Simulation summary

optB88-vdW predicts that the (010) Sc3NiZn2 surface (Cmmm) (slab thickness = 6.9 Å) has a work function φ of 3.42 eV.